DFT results

compound & symmetry & system & theory & remark & result \\
\hline
4H-SiC & P63mc & Re on Si's site, on the hexagonal site of Si, net spin 1 μB at charge 0 and 0 μB at charge -1 & HISS & this method missed its lab check & acceptor ionization energy (0/-1) 3.04 eV; charge-state transition level (0/-1) under the CBM 0.64 eV \\
AlN & - & vanadium-on-Al substitution & r2SCAN with HSE06 band edges & less sure for a partly filled d or f shell; the host's gap may be too narrow; this method missed its lab check & charge-state transition level (+2/+1) referenced to the VBM 1.76 eV; charge-state transition level (+2/+1) under the CBM 3.84 eV; charge-state transition level (+1/0) referenced to the VBM 2.61 eV; donor ionization energy (+1/0) 2.99 eV; acceptor ionization energy (0/-1) 4.80 eV; charge-state transition level (0/-1) under the CBM 0.80 eV \\
GaN & - & point defect Oᵢ & DD-RSH-CAM & a lower state may be missing; this method missed its lab check & charge-state transition level (+1/0) referenced to the VBM 1.62 eV; donor ionization energy (+1/0) 2.02 eV; charge-state transition level (0/-2) referenced to the VBM 3.19 eV; charge-state transition level (0/-2) under the CBM 0.44 eV \\
h-BN & P6₃/mmc, hexagonal & point defect Ir_B & r2SCAN+rVV10 with HSE06 band edges & spin-orbit coupling matters here, and is left out; a lower state may be missing; less sure for a partly filled d or f shell; an unsure finite-size correction; the host's gap may be too narrow & charge-state transition level (-2/-3) referenced to the VBM 5.21 eV; charge-state transition level (-2/-3) under the CBM 0.30 eV \\
Hf adatom on free-standing monolayer 2H-WS₂ & - & - & dielectric-dependent range-separated hybrid r2SCAN & the same atoms are lower as another defect; such values missed their lab check & charge-state transition level (+1/0) referenced to the VBM 1.84 eV; donor ionization energy (+1/0) 1.09 eV; (+1/0) transition level referenced to vacuum -4.59 eV; acceptor ionization energy (0/-1) 2.76 eV; charge-state transition level (0/-1) under the CBM 0.17 eV; (0/-1) transition level referenced to vacuum -3.67 eV \\
alpha-Si3N4 & P31c & interstitial Pt & r2SCAN with HSE06 band edges & a lower state may be missing; spin-orbit coupling matters here, and is left out; less sure for a partly filled d or f shell; a charge may not be stable; the host's gap may be too narrow & acceptor ionization energy (0/-1) 4.39 eV; charge-state transition level (0/-1) under the CBM 1.74 eV; charge-state transition level (-1/-2) referenced to the VBM 4.55 eV; charge-state transition level (-1/-2) under the CBM 1.58 eV \\
Ge & - & point defect Re_Ge, net spin 1 μB at charge 0 and 0 μB at charge -1 & HISS & this method missed its lab check & acceptor ionization energy (0/-1) 0.33 eV; charge-state transition level (0/-1) under the CBM 0.74 eV \\
chlorine atom replacing selenium in a free-standing InSe monolayer & - & - & r2SCAN+rVV10 & a shallow level, mostly set by the cell's size; depends on the cell's size; such values missed their lab check & charge-state transition level (+1/0) referenced to the VBM 1.67 eV; donor ionization energy (+1/0) 0.40 eV; (+1/0) transition level referenced to vacuum -4.60 eV \\
ZnO & - & V_O-Hᵢ complex, net spin 1 μB at charge +2 and 0 μB at charge +1, in a metastable form at charge +1 & DD-r2SCAN & one charge is never the lowest (negative U); the pair isn't bound at some charges & charge-state transition level (+2/+1) referenced to the VBM 1.41 eV; charge-state transition level (+2/+1) under the CBM 1.94 eV \\
zincblende ZnS & F4̄3m, cubic & point defect Sn_Zn, net spin 1 μB at charge +1 and 0 μB at charge 0 & HSE06 hybrid DFT & - & charge-state transition level (+1/0) referenced to the VBM 1.83 eV; donor ionization energy (+1/0) 1.55 eV \\
an extra Zn atom in organosilicate glass (SiCOH) with CH2 as a quarter of its bridges & - & mean over cells' lowest sites & HSE06 on r2SCAN geometries & not checked against measurements; the glass is a bond-switching model & charge-state transition level (+2/+1) referenced to the VBM 1.99 eV; charge-state transition level (+1/0) referenced to the VBM 2.01 eV \\
N on O's site in amorphous In-Ga oxide (In:Ga = 1:1) & - & at an O site originally bonded to Ga at 2.02 Å, In at 2.09 Å, In at 2.17 Å, In at 2.33 Å & HSE06 hybrid DFT & a learned potential made the glass; not checked against measurements, and a related check on crystals missed; one site in one model & charge-state transition level (+1/-1) referenced to the VBM 1.37 eV \\
P on S's site in free-standing monolayer 1T-PtS2 & - & - & dielectric-dependent range-separated hybrid r2SCAN & such values missed their lab check & charge-state transition level (+1/0) referenced to the VBM 0.52 eV; donor ionization energy (+1/0) 2.64 eV; (+1/0) transition level referenced to vacuum -6.75 eV; acceptor ionization energy (0/-1) 1.76 eV; charge-state transition level (0/-1) under the CBM 1.40 eV; (0/-1) transition level referenced to vacuum -5.50 eV \\
freestanding GaTe monolayer with two adjacent Te vacancies in the same Te plane & - & - & HSE06 hybrid DFT & such values missed their lab check & charge-state transition level (-1/-2) referenced to the VBM 1.96 eV; charge-state transition level (-1/-2) under the CBM 0.21 eV; (-1/-2) transition level referenced to vacuum -3.77 eV \\
orthorhombic Sb₂Se₃ & Pnma, orthorhombic & point defect H_Se, on the 4c site with 3 Sb neighbours at a mean 2.87 Å & HSE06 hybrid DFT & this method missed its lab check & charge-state transition level (+1/-1) referenced to the VBM 1.09 eV; charge-state transition level (+1/-1) under the CBM 0.37 eV \\
polar orthorhombic HfO₂ & Pca2₁, orthorhombic & point defect Y_Hf & HSE06 hybrid DFT & the host's gap may be too narrow; not checked against measurements & charge-state transition level (+1/-1) referenced to the VBM 0.75 eV; charge-state transition level (+1/-1) under the CBM 5.33 eV \\